formula & space group & case & theory & unit-cell parameter a [Å] & length of lattice vector c [Å] & density [g/cm³] & mean nearest-neighbor separation [Å] & shortest In–neighbor distance in the first coordination shell [Å] & longest In–neighbour distance in the first coordination sphere [Å] \\
\hline
InGa$_{2}$N$_{2}$As & No. 156 & -3% biaxial strain in the (11-20) plane & PBEsol & 3.491 & 8.674 & 6.307 & 2.057 & 2.141 & 2.157 \\